| crystal | symmetry | theory | result |
|---|---|---|---|
| HgSe4SiTl2 | I-42m | r2SCAN+rVV10 | effective mass of electrons in the (001) plane 0.69 m_0; conduction-band effective mass along c 0.34 m_0 |
| AcCsSe3Zn | Cmcm | r2SCAN+rVV10 | mean Bader charge on cesium atoms 0.81 e; mean Bader charge on zinc atoms 0.72 e; mean Bader charge on actinium atoms 2.00 e; mean Bader charge on selenium atoms -1.18 e |
| Ag2GeMgSr | Imm2 | DFT-r2SCAN | imaginary part of the interband dielectric function at 3 eV 9.6; imaginary part of the interband dielectric function at 5 eV 4.7 |
| CaLaRh2N2 | P-4m2 | DFT-r2SCAN | per-atom electron population of the occupied La(5d) states 1.7; centroid of the occupied La 5d PDOS (EF = 0) -2.76 eV; per-atom electron population of the occupied La(4f) states 0.2; centroid of the occupied La 4f PDOS (EF = 0) -2.10 eV; per-atom electron population of the occupied Rh(4d) states 7.9; centroid of the occupied Rh 4d PDOS (EF = 0) -2.59 eV |
| As2MgMnO7 | P21/c | r2SCAN+U shifted to the HSE06 gap | direct optical absorption onset E_onset at 1 μm⁻¹ 4.74 eV; computed offset of the absorption onset above the band gap 1.10 eV; direct optical absorption onset E_onset at 10 μm⁻¹ 5.98 eV; direct contribution to the absorption coefficient at 589 nm 0.00 per μm; ideal PCE at 0.5 μm absorber thickness (direct transitions only) 0.0 % |
| In2LaPd4Sn | R-3m | DFT-r2SCAN | density of states at the Fermi level 0.49 per eV per atom |
| AsAtCa2 | R-3m | r2SCAN+rVV10 | average Bader volume of Ca 15.2 Å3; average Bader volume of As 43.7 Å3; average Bader volume of At 52.4 Å3 |
| BaClCuO4P | P212121 | DFT-r2SCAN | B/G 1.86; longitudinal wave velocity 4.91 km s⁻¹; transverse sound velocity 2.75 km s⁻¹; vm 3.06 km s⁻¹; θD 364 K; minimum lattice thermal conductivity 0.93 W m-1 K-1 |
| ScGa2Al6 | C2/m | DFT-r2SCAN | imaginary part of the interband dielectric function at 0.5 eV 157; imaginary part of the interband dielectric function at 0.75 eV 105; imaginary part of the interband dielectric function at 1 eV 82; imaginary part of the interband dielectric function at 1.25 eV 64; imaginary part of the interband dielectric function at 1.5 eV 52; imaginary part of the interband dielectric function at 2 eV 38 |
| H4HgP2 | Cc | DFT-r2SCAN | per-atom electron population of the occupied Hg(5d) states 10; normalized first moment of the occupied Hg 5d projected density of states about the VBM -4.90 eV; per-atom electron population of the occupied P(3p) states 3.4; normalized first moment of the occupied P 3p projected density of states about the VBM -3.30 eV; per-atom electron population of the occupied H(1s) states 0.9; normalized first moment of the occupied H 1s projected density of states about the VBM -5.07 eV |
| Al4InRhSc | P4/mmm | DFT-r2SCAN | reflectance at a wavelength of 450 nm 46 %; reflectance at a wavelength of 550 nm 52 %; reflectance at a wavelength of 633 nm 49 %; reflectance at a wavelength of 650 nm 50 % |
| Ba2Hg3O14Pd7 | C2/m | DFT-r2SCAN | (ρλ)_max (worst transport axis) 518 ×10⁻¹⁶ Ω m²; spin polarization of the current 17 % |